DFT results

At the GGA-PBEsol level, Fe3As [P6_3/mmc] shows a compression modulus of 149 GPa.